HISS run on monoclinic HfO2 (P21/c), C on O's site next to Si on Hf's site, on the O site with 4 Hf neighbours at a mean 2.20 Å, net spin 0 μB at charge 0 and 1 μB at charge -1 (remark: it has rearranged away from the named sites; one charge is never the lowest (negative U); a lower electronic state was found; one vibration describes it poorly; from an extrapolated curve; such barriers missed their lab check, and real ones can be far lower) finished: E_b,n (classical, CC diagram, q = 0 before capture) = 0.03 eV, Marcus barrier for conduction-band electron capture by the 0 charge state = 0.00 eV
DD-PBE0 on HSE06 geometries run on alpha-Al2O3 (R-3c), Bi on Al's site, charge -1, spin 1/2, about C3 symmetry, nucleus: Al with 6 O at 1.80 to 1.99 Å, 3.92 Å from the atom with the most spin, mean of 3 alike finished: quadrupole coupling constant C_Q(²⁷Al) = -5.27 MHz, net unpaired spin inside the atomic Voronoi polyhedron = 0.002 electrons
LAK with a full core hole on r2SCAN geometries run on low-density a-InGaZnO4 model with ρ = 5.24 g·cm⁻³, O atom (neighbours Zn at 2.07 Å (which has 4 O), Zn at 2.07 Å (4 O), In at 2.09 Å (4 O), In at 2.21 Å (5 O); 2.73 Å from the defect) at an O vacancy (charge +2; the missing O was bonded to 2 In, 1 Ga and 1 Zn; nearest metals Zn at 1.9 Å, Ga at 2.0 Å, In at 2.3 Å, In at 3.1 Å and In at 3.6 Å), spectral broadening 1 eV, measured ZnO peak used as the energy calibration standard (remark: such values missed their lab check; a learned potential made the glass; includes a lasting rearrangement of the glass) finished: oxygen K-edge XAS onset (0.25 Mb cross-section threshold) = 531.24 eV, O K-edge XAS centroid (528–548 eV) = 538.53 eV, E_peak (O K-edge XAS, peak 1 of 4) = 533.2 eV, O K-edge absorption peak energy (2nd of 4 peaks) = 539.7 eV, oxygen K-edge NEXAFS peak position (3rd peak out of 4) = 542.3 eV, O K-edge XAS peak position (4th of 4 peaks) = 545.7 eV
a mean-field microkinetic model on r2SCAN+rVV10//rev-vdW-DF2 (worse than guessing on published processes) run on WCl5 + HI + H2 thermal ALD of W on an W(110) substrate, reactants dosed in the order listed, doses: 10 Pa for 2 s then 100 Pa for 10 s then 100 Pa for 10 s, with 5 s purges (remark: this model missed its lab check; depends on steps whose barriers are unknown) finished: minimum temperature of the ALD window, scanned from 50 to 400 °C = 300 °C, maximum ALD window temperature in a 50–400 °C scan = 400 °C
RPBE run on Ge diffusion along the (11-21)[1-100] symmetric tilt grain boundary in hcp Ru (remark: the same calculation in r2SCAN missed its lab check) finished: Q ∥ [1-100] (incl. any defect formation) = 2.88 eV, Q ∥ [11-2-6] (incl. any defect formation) = 2.95 eV, change in diffusion activation energy from bulk to boundary (direction of lowest activation energy) = -1.28 eV, ΔQ + E_seg for the direction of lowest activation energy, with ΔQ = Q_gb − Q_bulk = -1.94 eV
HSE06 ΔSCF on r2SCAN+rVV10 geometries run on Si(100)-(2×1) with two F atoms per dimer, one at each end, N atom (in C2H6N; bonded to 2 C, and to Si of the surface) of reacted Ti(NMe2)4 (split into C6H18FN3Ti (with F from the slab, with no bond to the surface) and C2H6N (on Si)), θ = 0.85 nm⁻² (remark: not checked against measurements; other products may be lower) finished: shift in nitrogen 1s binding energy from that of nitrogen bonded to 2 C and Ti in gaseous tetrakis(dimethylamino)titanium = 1.37 eV
HISS run on interstitial Cl near the interface of SiO2 on Si3N4, 2.5 Å into the amorphous SiO2 from interface 2, bonded to 1 N at charge +1, bonded to 1 Si at charge -1, Fermi level at the VBM of amorphous Si3N4, against Cl2 molecules (remark: one site in one model; not checked against measurements) finished: defect formation energy in charge state 0 = 2.09 eV, defect formation energy in charge state -1 = 3.85 eV
r2SCAN ΔSCF on r2SCAN+rVV10 geometries run on clean (110) surface of In0.5Ga0.5As, F atom (bonded to Ga of the surface) of reacted SF6 (split into F3S (with no bond to the surface), F (on In), F (on As) and F (on Ga)), θ = 0.69 nm⁻² (remark: its lab check passed, but had no case like this; the alloy is an ordered stand-in; other products may be lower) finished: F 1s core ionization energy (relative to the vacuum level of the surface with no adsorbate, calibrated using one experimental peak) = 688.99 eV
r2SCAN+rVV10 run on 4H-SiC(000-1):H (one H per top C atom) following adsorption of 4.1 HCl per square nanometre, 0.98 nm^2 surface supercell (remark: a rebuilt layer, which a real surface needn't reach; on the hexagonally stacked one of this polytype's two terraces; this method missed its lab check on level shifts) finished: change in the vacuum level from the unmodified surface, with potentials aligned deep in the slab = 1.36 eV
DD-PBE0 run on (O2)_i in a-GaZnO (Ga:Zn = 1:1), average over sites adjacent to voids (remark: a learned potential made the glass; not checked against measurements; it may sooner change its charge at most sites; a lower hop is often missed; one hop doesn't show how mobile it is) finished: smallest site-to-site hopping barrier of O2 (one hop, charge 0) = 1.27 eV
HSE06 on r2SCAN geometries run on amorphous Ga-Zn oxide (Ga:Zn = 2:1), O atom (bonded to 3 Ga at 1.87 to 1.93 Å) (the higher in coupling of 2 such), defect-free, quenched sample 6 (remark: such values missed their lab check; a learned potential made the glass) finished: nuclear quadrupole coupling constant C_Q of ¹⁷O = 6.17 MHz
HSE06 hybrid DFT run on wurtzite aluminum nitride, V_N-Ca_Al, charge -1, spin 1/2, about C1 symmetry, nucleus: Al with 3 N at 1.88 to 1.94 Å, 3.17 Å from the atom with the most spin finished: net unpaired spin inside the atomic Voronoi polyhedron = 0.127 electrons, net s-electron spin within the atom's projector augmented-wave sphere = 0.013 electrons, p-projected spin magnetization within the atom's PAW sphere = 0.023 electrons, atomic d spin population ρ_d (PAW sphere) = 0.008 electrons
PBEsol on HSE06 geometries run on quartz (silica) (No. 154), Sn_Si-S_O, charge -1, spin 1/2, about C1 symmetry, nucleus: Sn with 3 O at 1.98 to 2.01 Å and 1 S at 2.49 Å, part of the defect and with the most spin finished: net unpaired spin inside the atomic Voronoi polyhedron = 0.364 electrons
LAK on r2SCAN geometries run on a-GaZnO (Ga:Zn = 5:1), Ga atom (neighbours O at 1.85, 1.91 and 1.92 Å; nearest metal Zn at 2.86 Å; 1.73 Å from the defect) with the most spin in its sphere at an O vacancy with two H 2.3 and 2.4 Å away (charge +1; as H2; the missing O was bonded to 3 Ga; the metals nearest to the vacant site are Ga at 1.7 Å, Ga at 2.6 Å, Ga at 2.8 Å, Ga at 2.9 Å and Ga at 3.4 Å) (remark: a learned potential made the glass; this form is never the stable one in HSE06) finished: s-channel spin population in the atom's projector augmented-wave sphere = 0.207 electrons, p-projected spin density integrated over the atomic PAW sphere = 0.133 electrons, spin-up minus spin-down d occupation in the atom's PAW sphere = -0.005 electrons
DD-r2SCAN run on zinc-blende gallium phosphide, V_Ga-Cd_Ga, lowest formation energy configuration for each q (remark: the pair may not be bound; not checked against measurements) finished: transition level (3−/4−) above E_v = 1.76 eV, pressure coefficient of the energy separation from the VBM up to the (-3/-4) level = 15 meV/GPa, d[E_C − ε(-3/-4)]/dP = -33 meV/GPa
optB88-vdW//rev-vdW-DF2 run on surface reaction NH3* + O* → NH2* + OH* on the Al-terminated NiAl(100) surface (remark: the same calculation in rev-vdW-DF2 missed its lab check; a lower minimum lies just before the saddle) finished: ΔE‡ from the separately adsorbed reactants = 0.04 eV
ωB97M-V//r2SCAN+rVV10 run on Hf(OiPr)4 adsorbed on Si0.5Ge0.5(100)-(2×1), with one H on each dimer atom, coverage 0.41 per nm², reacted: its Hf on 1 Ge, 1 of its O on 1 Si, inserted into a surface bond, and in the surface 1 Ge-Si bond opened (remark: not checked against measurements; one random arrangement of the alloy; counts from the monomer, though the vapour can be largely dimers; other products may be lower) finished: adsorption energy with surface reaction, referenced to the gas-phase molecule (exothermic negative) = -1.12 eV
optB88-vdW//rev-vdW-DF2 run on reaction Al(hfac)(CH3)2* → Al(hfac)(CH3)* + CH3* on Al/Cu-terminated θ-CuAl2(101), hfac: hexafluoroacetylacetonate (remark: the same calculation in rev-vdW-DF2 missed its lab check; the barrier may be far too high, as the top wasn't joined to the reactant; no saddle, as the path falls straight to the products) finished: energy barrier of the proposed pathway from the adsorbed reactant = 0.96 eV, energy of the highest point on the proposed path relative to the gas-phase reactant = -1.02 eV
r2SCAN meta-GGA run on (111)-oriented copper with 4.6 × 10¹⁴ fluorine atoms/cm² added to its bare surface, recoil ejection of Cu from the surface, outward kick perpendicular to the surface on the Cu atom (9 Cu-Cu plus 1 Cu-F surface bonds, 1.45 Å below the top atom), 0.66 nm² supercell at 0 K finished: mean length of its Cu-Cu bonds to the surface before the kick = 2.52 angstrom, interatomic distance in the Cu–F bond to the surface before momentum transfer = 2.09 angstrom, initial Bader charge of the Cu recoil atom = 0.19 e, average net atomic charge (Bader) per Cu atom bonded to it before the recoil is applied = 0.10 e, average net atomic charge (Bader) per F atom bonded to it before the recoil is applied = -0.71 e
PBEsol + Landauer transport run on H at the Σ5 (310)[001] symmetric tilt grain boundary in fcc Al, interstitial, 0.99 solute atoms per nm² (remark: the same calculation in r2SCAN missed its lab check on pure metals' clean boundaries; may not be converged) finished: solute-induced increase in specific grain boundary resistance = 0.007 fΩ m², Sharvin-corrected specific resistance = 0.325 fΩ m², average electron reflection coefficient = 33.0 %, Landauer conductance divided by cross-sectional area = 1.016 ×10¹⁵ S/m²
ωB97X-D3(BJ) run on the reactant complex of the gas-phase protolysis Si(OCH3)2(OH)2 + H2O → Si(OCH3)(OH)3 + CH3OH, singlet finished: Si–O distance (bond broken in the reaction) = 1.65 angstrom, Si–O Mayer BO (bond cleaved in the reaction) = 1.09, H–O distance (bond broken in the reaction) = 0.98 angstrom, H–O Mayer BO (bond cleaved in the reaction) = 0.97, r(Si–O) for the bond made in the reaction = 3.40 angstrom, Mayer bond order of the Si–O bond formed in the reaction = 0.04
DFT (PBEsol) run on zinc-blende-type GaN alloyed with Zn and W at cation fractions of 12.5% and 4.17%, respectively, stress-free, Ga40Zn6W2N48 SQS supercell, one configuration (remark: not checked against measurements) finished: a-axis length = 4.524 angstrom
BEEF-vdW on rev-vdW-DF2 geometries run on bare rutile TiO2(110), ordered monolayer of the thiol C6H5F9S (R-SH → RS* + H*, R = 1H,1H,2H,2H-perfluorohexyl, H* on a surface anion), 2.61 molecules per nm², 1 per cell (remark: not checked against measurements; sensitive to the slab's thickness) finished: SAM formation energy per molecule vs the unfunctionalized surface and gas-phase precursor (negative if exothermic) = -0.94 eV
r2SCAN+rVV10 run on clean Co(0001), surface Co atom (bonded to 9 Co, and to N and 2 Si of the adsorbate; level with the adsorbate-free surface's top heavy atom) beside intact adsorbed trisilylamine, θ = 1.19 nm⁻² (remark: at best metastable, as a reacted form is lower) finished: shortest Co–Co bond = 2.37 angstrom, upper end of the Co–Co bond-length range = 2.53 angstrom, Co(surface)-N(adsorbate) bond distance = 2.20 angstrom, Co(surface)-Si(adsorbate) bond distance = 2.64 angstrom
optB88-vdW//rev-vdW-DF2 run on the reaction Hf(cyclo[CCHCHCHCH])(NH)Cl* → Hf(cyclo[CCHCHCHCH])(NH)* + Cl* on Hf/N-terminated HfN(100) (remark: the same calculation in rev-vdW-DF2 missed its lab check) finished: reaction barrier measured from the adsorbed reactant = 0.93 eV
harmonic transition-state theory on optB88-vdW//rev-vdW-DF2 run on reaction Rh(MeCp)(chd)* → Rh(MeCp)* + chd* on Rh(100), chd: 1,3-cyclohexadiene (remark: the same calculation in rev-vdW-DF2 missed its lab check on barriers; an adsorbed state has a lower form, perhaps behind a barrier; the path may rise further; only an estimate, as no saddle converged) finished: log10(k_f/s⁻¹) at 200 °C = 7.2, log10(k_f/s⁻¹) at 300 °C = 8.1, log10(k_f/s⁻¹) at 400 °C = 8.8
optB88-vdW//rev-vdW-DF2 run on CH3* on Al/Ir-terminated IrAl(110) precovered with 2.9 CH2CHCH2/nm², cell cross-section 1.02 nm^2 (remark: the same calculation in rev-vdW-DF2 missed its lab check on clean surfaces) finished: adsorption energy, with more negative values meaning stronger binding = -2.03 eV, adsorption energy penalty vs. the clean surface (positive = weaker binding) = -0.04 eV
r2SCAN+rVV10 on rescaled r2SCAN geometries run on cubic purple plague (AuAl2) (No. 225), P at a vacancy trap on the Au sublattice (remark: not checked against measurements; the lowest interstitial has a host atom off its site, which may take a high barrier to reach; in the undisturbed crystal it would dissolve less, bind to vacancies more strongly and perhaps move faster) finished: log₁₀ c_v for 50% P trapping at 100 °C (c_v in vacancies per host atom) = -51.6, log₁₀ c_v for 50% P trapping at 400 °C (c_v in vacancies per host atom) = -28.5, log₁₀ c_v for 50% P trapping at 800 °C (c_v in vacancies per host atom) = -17.7
ωB97M-V//r2SCAN+rVV10 run on SrO-terminated tetragonal SrTiO3(001), hydroxylated with 3.3 two-Sr-bridging OH and 3.3 lattice OH per nm², with NH2 adsorbed, non-dissociative adsorption, θ = 0.83 nm⁻² (remark: not checked against measurements; the real surface's reconstruction is left out; the surface is metastable, as it has a lower form) finished: E_ad (negative values indicate attraction to the surface) = -0.62 eV
RPBE//r2SCAN+rVV10 run on fluorinated β-Ga2O3(010), with 11.6 F per nm², ligand transfer F* + AlCl(CH3)2 → CH3* + AlFCl(CH3), which hands CH3 to a top Ga atom (originally bonded to 3 F and 2 O; already with 2 CH3 in place of as many F; already 2.8 Å from its original site), 1.37 nm² cell (remark: not checked against measurements; other bonds change too; the surface is metastable, as it has a lower form) finished: reaction energy ΔE = E(separated products) − E(separated reactants) = -0.64 eV
r2SCAN+rVV10 run on bare Mo(110), band of the umbrella of CH3 bonded to three Mo (mixed with the antisymmetric deformation of CH3 bonded to three Mo; one mode per cell) at the reacting site after the step AlMe2(OiPr) → AlMe(OiPr)* + Me*, 1.1 nm² cell (remark: not checked against measurements; the product may have lower forms) finished: infrared intensity I_⊥ (per cell, field perpendicular to the surface plane) = 10 km/mol
LAK ΔSCF on r2SCAN geometries run on amorphous In-Zn oxide (In:Zn = 1:2), hydroxyl's O at interstitial H (charge -1; with two electrons trapped on metals) (remark: a learned potential made the glass; without the cell's charged background, about 0.2 eV higher per unit of positive charge; most sites may ionize in a larger cell; most sites include a lasting rearrangement of the glass; most sites are probably less stable than at charge +1) finished: average O 1s chemical shift for oxygen bonded to 2 Zn (3 sites, relative to the mean oxygen binding energy in the defect-free film) = 1.00 eV, average O 1s chemical shift for oxygen bonded to 3 Zn (7 sites, relative to the mean oxygen binding energy in the defect-free film) = 1.77 eV